First-principles data

r²SCAN run on Sn₂ZrSe₆, P(Se) defect in a sheet, 1/24 substitution finished: workfunction = 5.98 eV